Simulation summary

SevenNet-l3i5 (machine-learned potential) gives a (101)-oriented BaFe2P2 surface [I4/mmm, No. 139] (10.8 Å thin film) a specific surface energy of 1.03 J m⁻².